Simulation summary

| Compound | Space group | Case | Method | Remark | Result |
|---|---|---|---|---|---|
| quartz (silica) | P3_221 | H-S pair (H_i–S_O), spin-polarized, total moment 1 μB at charge state 0 and 0 μB at charge state -1, not the lowest-energy structure but a metastable one at charge state 0 | HSE06 | one charge is never the lowest (negative U); such values missed their lab check | emission bandwidth at 0 K for electron capture by a center of charge 0 0.53 eV; luminescence band width at 0 K for capture of a hole by the defect with charge -1 0.55 eV |
| 4H-SiC | P63mc | C on Si's site next to interstitial F, on the hexagonal site of Si, net spin 1 μB at charge 0 and 0 μB at charge -1, in a metastable form at charge -1 | r2SCAN | one charge is never the lowest (negative U); the pair isn't bound at some charges; such values missed their lab check | luminescence band width at 0 K for capture of a hole by the defect with charge -1 0.54 eV |
| monoclinic hafnium oxide | P2_1/c | H-Ti pair (H_i–Ti_Hf), spin-polarized, total moment 0 μB at charge state -1 and 1 μB at charge state -2, not the lowest-energy structure but a metastable one at charge state -1 | HISS | one charge is never the lowest (negative U); the pair isn't bound at some charges; the host also self-traps holes; such values missed their lab check | luminescence band width at 0 K for capture of a hole by the defect with charge -2 0.58 eV |
| rutile GeO2 | P42/mnm | Ir on Ge's site, net spin 2 μB at charge +1 and 1 μB at charge 0 | HSE06 | such values missed their lab check | emission bandwidth at 0 K for electron capture by a center of charge +1 0.57 eV; luminescence band width at 0 K for capture of a hole by the defect with charge 0 0.56 eV |
| β-gallium oxide | - | vacancy-Li pair (VO–LiGa), CN(O site) = 3 Ga at 1.91 Å on average, CN(Ga site) = 6 O at 2.00 Å on average, total moment 1 μ_B in the -1 charge state and 0 μ_B in the -2 charge state, using the metastable structure of the -2 charge state | HISS | one charge is never the lowest (negative U); one vibration describes it poorly; the host also self-traps holes; such values missed their lab check | luminescence band width at 0 K for capture of a hole by the defect with charge -2 0.54 eV |
| c-silicon | - | Te-Bi pair (TeSi–BiSi), total magnetic moment 0 μB for q = +3 and 1 μB for q = +2 | HISS | one charge is never the lowest (negative U); the pair isn't bound at some charges; such values missed their lab check | emission bandwidth at 0 K for electron capture by a center of charge +3 0.09 eV |
| wurtzite gallium nitride | P6_3mc | F-Li pair (F_i–Li_Ga), total magnetic moment 1 μB for q = 0 and 0 μB for q = -1 | HSE06 | the same atoms are lower as another defect; such values missed their lab check | emission bandwidth at 0 K for electron capture by a center of charge 0 0.44 eV |
| wurtzite AlN | P63mc | Sc on Al's site next to interstitial H, net spin 1 μB at charge 0 and 0 μB at charge -1 | r2SCAN | one charge is never the lowest (negative U); such values missed their lab check | emission bandwidth at 0 K for electron capture by a center of charge 0 0.71 eV; luminescence band width at 0 K for capture of a hole by the defect with charge -1 0.53 eV |
| diamond-cubic Ge | Fd-3m | Si on Ge's site next to a vacancy of Ge, net spin 0 μB at charge 0 and 1 μB at charge -1, in a metastable form at charge -1 | HSE06 | the spin is unsure; the pair isn't bound at some charges; depends on the cell's size; such values missed their lab check | emission bandwidth at 0 K for electron capture by a center of charge 0 0.03 eV; luminescence band width at 0 K for capture of a hole by the defect with charge -1 0.04 eV |
| cubic yttrium oxide | - | Y monovacancy (VY), Y site, CN = 6 (O), d_avg = 2.28 Å, M = 0 μB (q = -1), 1 μB (q = -2), metastable at q = -1 | DD-r²SCAN | one charge is never the lowest (negative U); a lower electronic state was found; one charge would lose its carrier to a band; such values missed their lab check | emission bandwidth at 0 K for electron capture by a center of charge -1 0.57 eV |
| orthorhombic disilicon dinitride oxide (Si2N2O) | Cmc2_1 | P-on-Si substitution (PSi), spin-polarized, total moment 1 μB at charge state -2 and 0 μB at charge state -3, not the lowest-energy structure but a metastable one at charge state -2 | DD-r²SCAN | it has rearranged away from the named sites; one charge is never the lowest (negative U); such values missed their lab check | luminescence band width at 0 K for capture of a hole by the defect with charge -3 0.58 eV |
| β-silicon nitride | - | O-B pair (ON–BSi), N site, CN = 3 (Si), d_avg = 1.74 Å, M = 1 μB (q = -1), 0 μB (q = -2), metastable at q = -2 | r2SCAN | one charge is never the lowest (negative U); the pair isn't bound at some charges; such values missed their lab check | luminescence band width at 0 K for capture of a hole by the defect with charge -2 0.82 eV |
| zinc blende SiGe | - | H-C pair (H_i–C_Si), ordered-alloy cell, spin magnetization 1 μB with defect charge 0 and 0 μB with defect charge -1, defect charge -1 taken in a metastable atomic arrangement | DD-r²SCAN | the same atoms are lower as another defect; such values missed their lab check | luminescence band width at 0 K for capture of a hole by the defect with charge -1 0.14 eV |
| tetragonal rutile tin dioxide | - | Os-on-Sn substitution (OsSn), spin-polarized, total moment 0 μB at charge state +2 and 1 μB at charge state +1, not the lowest-energy structure but a metastable one at charge state +1 | DD-r²SCAN | a lower electronic state was found; such values missed their lab check | emission bandwidth at 0 K for electron capture by a center of charge +2 0.51 eV |
| monoclinic zirconia | P2_1/c | C-on-O substitution (CO), O site, CN = 3 (Zr), d_avg = 2.09 Å, M = 0 μB (q = +4), 1 μB (q = +3) | HISS | it has rearranged away from the named sites; the host also self-traps holes; such values missed their lab check | luminescence band width at 0 K for capture of a hole by the defect with charge +3 0.62 eV |
| cubic zinc sulfide | - | Cr-on-Zn substitution (CrZn), total magnetic moment 4 μB for q = 0 and 5 μB for q = -1 | HSE06 | such values missed their lab check | emission bandwidth at 0 K for electron capture by a center of charge 0 0.20 eV; luminescence band width at 0 K for capture of a hole by the defect with charge -1 0.20 eV |
| rock salt magnesium oxide | - | Cu-on-Mg substitution (CuMg), total magnetic moment 1 μB for q = 0 and 0 μB for q = -1 | r2SCAN | such values missed their lab check | emission bandwidth at 0 K for electron capture by a center of charge 0 0.71 eV; luminescence band width at 0 K for capture of a hole by the defect with charge -1 0.69 eV |
| C | Fd-3m | interstitial B, net spin 0 μB at charge +1 and 1 μB at charge 0, in a metastable form at charge +1 | HSE06 | such values missed their lab check | emission bandwidth at 0 K for electron capture by a center of charge +1 0.20 eV; luminescence band width at 0 K for capture of a hole by the defect with charge 0 0.30 eV |
| hexagonal La2O3 | P-3m1 | Co on La's site, net spin 3 μB at charge -1 and 2 μB at charge -2, in a metastable form at charge -1 | r2SCAN | it has rearranged away from the named sites; the host also self-traps holes; such values missed their lab check | luminescence band width at 0 K for capture of a hole by the defect with charge -2 0.47 eV |
| alpha-alumina | R-3c | Re-on-Al substitution (ReAl), total magnetic moment 2 μB for q = +2 and 3 μB for q = +1 | r2SCAN | such values missed their lab check | emission bandwidth at 0 K for electron capture by a center of charge +2 0.73 eV |
| HfSiO4 | I41/amd | Ge on Hf's site, net spin 0 μB at charge 0 and 1 μB at charge -1 | HISS | one charge is never the lowest (negative U); such values missed their lab check | emission bandwidth at 0 K for electron capture by a center of charge 0 0.71 eV; luminescence band width at 0 K for capture of a hole by the defect with charge -1 0.59 eV |
| hexagonal boron nitride | - | B antisite on the N site (BN), total magnetic moment 0 μB for q = 0 and 1 μB for q = -1 | HSE06 | such values missed their lab check | emission bandwidth at 0 K for electron capture by a center of charge 0 0.43 eV; luminescence band width at 0 K for capture of a hole by the defect with charge -1 0.45 eV |
| ZB indium phosphide | - | Pt-on-In substitution (PtIn), total magnetic moment 3 μB for q = 0 and 2 μB for q = -1 | r2SCAN | the spin is unsure; such values missed their lab check | emission bandwidth at 0 K for electron capture by a center of charge 0 0.11 eV; luminescence band width at 0 K for capture of a hole by the defect with charge -1 0.12 eV |
| zinc blende ZnSe | F-43m | Cu-on-Zn substitution (CuZn), total magnetic moment 1 μB for q = 0 and 0 μB for q = -1 | DD-r²SCAN | such values missed their lab check | emission bandwidth at 0 K for electron capture by a center of charge 0 0.15 eV; luminescence band width at 0 K for capture of a hole by the defect with charge -1 0.14 eV |
| tetragonal zirconium silicate (ZrSiO4) | I4_1/amd | Si monovacancy (VSi), total magnetic moment 2 μB for q = 0 and 1 μB for q = -1 | HISS | the same atoms are lower as another defect; such values missed their lab check | emission bandwidth at 0 K for electron capture by a center of charge 0 0.68 eV; luminescence band width at 0 K for capture of a hole by the defect with charge -1 0.62 eV |
| cubic aluminum arsenide | - | As monovacancy (VAs), total magnetic moment 0 μB for q = +3 and 1 μB for q = +2 | HISS | one charge is never the lowest (negative U); such values missed their lab check | emission bandwidth at 0 K for electron capture by a center of charge +3 0.17 eV |
| rutile titanium dioxide | - | W-on-Ti substitution (WTi), total magnetic moment 1 μB for q = +1 and 2 μB for q = 0 | HSE06 | depends on the cell's size; the host also self-traps holes; such values missed their lab check | luminescence band width at 0 K for capture of a hole by the defect with charge 0 0.53 eV |
| HZO (HfZrO4) | Pc | N in an interstitial position (N_i), total magnetic moment 1 μB for q = -2 and 0 μB for q = -3 | DD-r²SCAN | one charge is never the lowest (negative U); the same atoms are lower as another defect; such values missed their lab check | emission bandwidth at 0 K for electron capture by a center of charge -2 0.60 eV |
| cubic indium oxide | - | Tc-on-In substitution (TcIn), In site, CN = 6 (O), d_avg = 2.18 Å, M = 2 μB (q = +2), 3 μB (q = +1), metastable at q = +2 | HSE06 | such values missed their lab check | emission bandwidth at 0 K for electron capture by a center of charge +2 0.52 eV |